As2 Bi1 Pd2 Sb1 (P21, no. 4) was studied in r2SCAN, where its mean distance from the Pd site to its 6 nearest neighbours equals 2.639 Å.